Computed values

r²SCAN+rVV10 predicts that a free-standing Hf0.5Zr0.5O2 slab (parent phase: tetragonal P42/nmc, orientation: (110), cation layers: 2) (indexed using lattice parameters 3.6, 3.6 and 5.2 Å, Hf planes alternating with Zr planes, 2 exchange(s) of type O → 2 F per 26 Å² on each of the two surfaces) (remark: not checked against measurements; the film left that phase as it relaxed, and what it became depends on the search) has an excess energy per surface area (mean of both faces, relative to the crystal and free HF and H2O at 0 K) of -1.506 J/m², an energy relative to the bulk monoclinic (P21/c) phase and free HF and H2O at 0 K of -1137.6 meV per cation and a magnitude of the difference between its faces' vacuum levels of 0.00 eV.

HSE06 predicts that Zr on Bi's site in BiSbTe3 [P2/m] (an ordered alloy) has a distance from the Zr atom to its nearest neighbour, Te (charge +1) of 2.92 Å and a displacement of the Zr atom from the lattice site (charge +1) of 0.22 Å.

ωB97X-D3(BJ) gives gaseous GaH⁻ (doublet, anion of: gallium monohydride) (remark: more diffuse functions might bind the anion more) a zero-point energy of 0.088 eV and a harmonic wavenumber of 1418 cm-1.

RPBE//r²SCAN+rVV10 predicts that the reaction HF(g) → HF(surface, split or whole) on hydroxylated α-quartz SiO2(0001) (9.7 geminal silanols/nm²) after adsorption of 0.7 HF/nm² (surface unit cell of 1.44 nm²) (remark: not checked against measurements) has a mean reaction energy (from zero up to this coverage) of -0.49 eV.

ωB97X-D3(BJ) predicts that gaseous ReH3⁺ (quartet, cation of: rhenium trihydride) has a Re-H distance (center to ligand) of 1.625 Å, a smallest H-Re-H angle of 94 degrees and a largest H-Re-H angle of 95 degrees.

PBEsol on r²SCAN+rVV10 geometries predicts that the perovskite polymorph of BaZrO3 (biaxially strained (001) film, ε = -2%, space group I4/mcm, pseudo-cubic frame with a ≤ b) (remark: not checked against measurements) has a mean Born effective charge of O along a of -2.96 e, a mean Born effective charge of O along b of -2.96 e and a mean Born effective charge of O along c of -2.91 e.

r²SCAN+rVV10//rev-vdW-DF2 gives the reaction CH2NCC* → CH2* + CCN* on Ni/Si-terminated NiSi(111) (remark: not checked against measurements) a reaction energy (each species adsorbed separately) of -0.97 eV.

ωB97X-D3(BJ) gives gaseous Si(OH)2(OEt) (name: ethoxodihydroxosilicon) a zero-point energy of 2.709 eV.

r2SCAN predicts that Sc on Al's site in α-Al2O3 [R-3c] (neutral) has a displacement of Sc from the lattice site of 0.11 Å.

HSE06 on r²SCAN+rVV10 geometries gives a free-standing ZrO2 slab (parent phase: tetragonal P42/nmc, orientation: (100), cation layers: 6) (pristine surface, indexed using lattice parameters 3.6, 3.6 and 5.2 Å) (remark: not checked against measurements; the film left that phase as it relaxed, and what it became depends on the search; the k-mesh can miss a band edge) an ionisation energy (mean of both faces) of 6.74 eV, an electron affinity (mean of both faces) of 1.64 eV and a computed band gap (counting any surface states) of 5.1 eV.

LAK on r²SCAN geometries predicts that an O atom (bonded to 2 In and 2 Zn; 3.27 Å from the defect) at interstitial H (charge -1; as H on metal; nearest metals In at 1.9 Å, Zn at 1.9 Å, Zn at 3.0 Å, In at 3.1 Å and In at 3.3 Å) in amorphous indium gallium zinc oxide with an atomic ratio of In:Ga:Zn = 5:1:6 (remark: such values missed their lab check; a learned potential made the glass; usually not the lowest form at this charge) has a quadrupole coupling C_Q of ¹⁷O of 2.29 MHz.

r²SCAN ΔSCF on r²SCAN+rVV10 geometries predicts that an N atom (bonded to H and 2 C) of intact adsorbed imidazole on hydroxylated monoclinic HfO2(-111) surface (2.3 terminal OH/nm², 2.3 bridging OH/nm²) (at a coverage of 0.76/nm²) (remark: its lab check passed, but had no case like this) has a core-level N 1s binding energy (from the vacuum level of the adsorbate-free surface, calibrated to one measured line) of 407.09 eV.

LAK on r²SCAN geometries gives a Zn atom (bonded to 4 O; 3.91 Å from the defect) at an O vacancy (charge 0; the missing O was bonded to 2 In and 1 Ga; nearest metals In at 1.7 Å, In at 1.8 Å, Ga at 2.2 Å, Ga at 2.9 Å and In at 3.4 Å) in low-density amorphous InGaZnO4 (5.24 g/cm³) (remark: such values missed their lab check; a learned potential made the glass) a quadrupole coupling C_Q of ⁶⁷Zn of 28.7 MHz.

DD-RSH-CAM predicts that interstitial titanium (Ti(i)) in β-gallia (remark: a lower state may be missing; less sure for a partly filled d or f shell; the host's gap may be too wide; this method missed its lab check) has a transition level above valence band (+4/+3) of 3.65 eV, a transition level below conduction band (+4/+3) of 2.09 eV, a transition level above valence band (+3/+2) of 5.18 eV and a transition level below conduction band (+3/+2) of 0.56 eV.

r²SCAN-D4//ωB97X-D3(BJ) gives the gas-phase dissociative ionization e⁻ + GaHEt2 → GaHEt⁺ + C2H5 + 2 e⁻ (remark: not checked against measurements) a thermochemical threshold energy at 0 K of 9.15 eV.

LAK on r²SCAN geometries predicts that a Zn atom (bonded to 5 O at 2.01 to 2.15 Å) (the higher in coupling of 2 such) in indium zinc oxide (amorphous, 1 In per 3 Zn) (pristine structure from quench run 2) (remark: such values missed their lab check; a learned potential made the glass) has a quadrupole coupling C_Q of ⁶⁷Zn of 27.7 MHz.

PBEsol at r²SCAN's lattice predicts that a carbon interstitial (C(i)) in 4H-carborundum [P6_3mc] (4H polytype, charge -2, C1 symmetry, local vibrational mode: the 2nd highest of 2) has a harmonic wavenumber of 1008 cm-1.

r²SCAN molecular dynamics gives the recoil ejection of SiCl3 from the surface of Si0.5Ge0.5(100)-(2×1):H surface (initially one H per dimer atom) with HCl added at a coverage of 4.9 nm⁻² (single trajectory, recoil energy 3.918 eV, whole SiCl3 group kicked along the outward surface normal, 1 Si–Ge bond to the surface, group's Si atom 1.18 Å below the topmost atom, 1.22 nm² cell, 0 K) a magnetic moment within the SiCl3's atomic spheres (at 22.79 fs) of 0.00 μB, a magnetic moment within the SiCl3's atomic spheres (at 46.99 fs) of 0.00 μB, a magnetic moment within the SiCl3's atomic spheres (at 77.79 fs) of 0.00 μB, a magnetic moment within the SiCl3's atomic spheres (at 121.79 fs) of 0.00 μB and a magnetic moment within the SiCl3's atomic spheres (at 200.99 fs) of 0.46 μB.

HSE06-D3(BJ)//r²SCAN+rVV10 gives the reaction [C6H4N3]* + MoCl5 → Cl* + [C6H4N3]MoCl4 at a full inhibitor layer of benzotriazole (bound by benzotriazole + NH2* → C6H4N3* + NH3; 3.4 per nm²) on amorphous Si3N4 with surface densities of 4.3 NH2 and 4.3 NH per nm² (1.16 nm² surface unit cell) (remark: not checked against measurements; from a constrained structure, not a true saddle; its edge-sharing tetrahedra may be unusually reactive; one patch of a glass that a learned potential made; the slab has a lower form) a transition-state energy (relative to the separated reactants) of 0.48 eV and an activation barrier (from the adsorbed state) of 1.32 eV.

rev-vdW-DF2 gives SiF3CH3 adsorbed on Si-terminated PtSi(011) (axes b < a < c) (remark: this method missed its lab check on binding energies) a harmonic free energy of adsorption at 10 Pa (200 °C) of 0.84 eV, a harmonic free energy of adsorption at 10 Pa (300 °C) of 1.06 eV and a harmonic free energy of adsorption at 10 Pa (400 °C) of 1.28 eV.

DLPNO-CCSD(T)/CBS//B3LYP-D4 plus ωB97M-V/SMD solvation gives acid hydrolysis of the Si–O bond in the SiO2 cluster model Si(OH)3-OSi(OH)3 by aqueous H3O⁺ (1 further explicit water, etchant at 1 mol/L, associative path) (remark: this method missed its lab check; the change with temperature is unreliable; with so few waters the separated reactants lie too high, so the etchant seems too reactive) a log10 of the Eyring rate per bond in s⁻¹ (80 °C, 1 mol/L of etchant) of -1.3 and a log10 of the Eyring rate per bond in s⁻¹ (160 °C, 1 mol/L of etchant) of -0.1.

HSE06 on r²SCAN geometries gives interstitial Cu in amorphous TiO2 (EF at midgap) (remark: not checked against measurements; a learned potential made the glass) a most stable charge state of 2 e.

r²SCAN+rVV10 predicts that an unsupported (010) thin film of brookite-phase TiO2 with 6 cation layers (pristine surface, indexed using lattice parameters 9.2, 5.4 and 5.1 Å) (remark: not checked against measurements) has a mean cation Bader charge in cation layer 1 (counted from the surface, mean of both faces) of 2.26 e, a mean cation Bader charge in cation layer 2 (counted from the surface, mean of both faces) of 2.33 e and a mean cation Bader charge in cation layer 3 (counted from the surface, mean of both faces) of 2.34 e.

transition-state theory on r²SCAN+rVV10 gives one Ar atom in Nb2O5 with an amorphous structure (at the bottleneck of one simulation cell, within a ring of 7 Nb and 7 O, centered 1.86 Å from the nearest atom of the unperturbed glass, shortest contact Ar···O 2.46 Å) (remark: not checked against measurements; a learned potential made the glass; bonds of the glass change; uncertain by an order of magnitude or more; a real film may be far more permeable) a log10 of the permeability in mol/(m s Pa) (that cell's, dilute gas, 25 °C) of -53.4, a log10 of the permeability in mol/(m s Pa) (that cell's, dilute gas, 200 °C) of -39.0 and a log10 of the permeability in mol/(m s Pa) (that cell's, dilute gas, 400 °C) of -31.6.

PBEsol gives vacancy-compensated Mg-doped Pca2₁ Hf0.5Zr0.5O2, Mg on 3.12% of cation sites and vacancies on 1.56% of O sites ((111)-oriented film, ε = +1% (biaxial), one Zr16Hf15MgO63 special quasirandom structure, monodomain, x1 along the long cell axis, x3 along P referenced to fluorite) (remark: not checked against measurements) a piezoelectric constant e33 of -1.19 C/m², a piezoelectric constant e31 of -1.67 C/m², a piezoelectric constant e32 of -1.55 C/m², a piezoelectric constant e15 of -0.27 C/m² and a piezoelectric constant e24 of 0.72 C/m².

transition-state theory on rev-vdW-DF2//r²SCAN+rVV10 gives H2 adsorbed on bare Cu(111) surface (0.88 nm² surface unit cell) (remark: this method missed its lab check on desorption) a log10 of the rate constant of molecular desorption in s⁻¹ (150 °C) of 12.0, a log10 of the rate constant of molecular desorption in s⁻¹ (250 °C) of 11.9, a log10 of the rate constant of molecular desorption in s⁻¹ (350 °C) of 11.8 and a log10 of the rate constant of molecular desorption in s⁻¹ (450 °C) of 11.7.

r²SCAN+rVV10//rev-vdW-DF2 gives CoI adsorbed on Co(0001) (remark: the same calculation in rev-vdW-DF2 missed its lab check) a formation energy (against Co(s), HI(g) and H2(g)) of -1.27 eV.

HSE06 on r²SCAN geometries gives an O atom (bonded to 4 In at 2.15 to 2.28 Å) in amorphous indium gallium zinc oxide with an atomic ratio of In:Ga:Zn = 5:1:3 (pristine structure from quench run 3) (remark: such values missed their lab check; a learned potential made the glass) a quadrupole coupling C_Q of ¹⁷O of 0.84 MHz.

harmonic transition-state theory on optB88-vdW//rev-vdW-DF2 gives Cl atom transfer from adsorbed Al(CH3)Cl to the Al-terminated θ-CuAl2(001) surface, leaving Al(CH3)* (remark: the same calculation in rev-vdW-DF2 missed its lab check on barriers) a log10 of the forward rate constant in s⁻¹ (200 °C) of 8.4, a log10 of the forward rate constant in s⁻¹ (300 °C) of 9.2, a log10 of the forward rate constant in s⁻¹ (400 °C) of 9.8 and a log10 of the backward rate constant in s⁻¹ (300 °C, per site at unit coverages) of 11.1.

PBEsol predicts that monoclinic (P21/c) Hf0.5Zr0.5O2 where Gd and Ga occupy 3.12% and 3.12% of the cation sites and compensating vacancies occupy 1.56% of the O sites (σ = 0, single SQS configuration, Hf15Zr15GdGaO63) has a mean static permittivity (at fixed strain) of 19.5, a lowest principal static permittivity (at fixed strain) of 16.7, a middle principal static permittivity (at fixed strain) of 20.3 and a highest principal static permittivity (at fixed strain) of 21.6.

LDA on PBEsol geometries gives randomly distributed Zr vacancies in ZrSi2 (zirconium disilicide) [Cmcm] (11.8 defects per 100 lattice sites, i.e. 35% of the Zr sublattice) (remark: many defects may have changed form on relaxing; a cell changed shape, which a film might not allow) a density of states at the Fermi level of 0.38 states/(eV atom).

PW6B95-D3(BJ)//ωB97X-D3(BJ) predicts that the gas-phase abstraction MoI4 + H → MoI3 + HI (remark: the same calculation in ωB97M-V missed its lab check on activation energies; a lower saddle may exist) has an activation enthalpy at 298 K (from separated reactants, quartet path) of -61.2 kJ/mol.